crystal	system	method	remark	shortest Ru–Ru bond length [Å]	maximum bond distance r_max(Ru–Ru) [Å]	smallest r(Ru–C) to the adsorbed species [Å]	d_max(Ru–C_ads) [Å]	ruthenium–ruthenium bond length to the adsorbed species [Å]
pristine Ru(0001)	surface Ru atom (bonded to 9 Ru, and to 2 C and Ru of the adsorbate; 0.1 Å above the adsorbate-free surface's top heavy atom) beside intact adsorbed (benzene)(1,3-cyclohexadiene)ruthenium, surface coverage 0.99 nm⁻²	r2SCAN+rVV10	partly dissociated, with a bond stretched by over 18%; at best metastable, as a reacted form is lower	2.64	2.75	2.33	2.34	2.88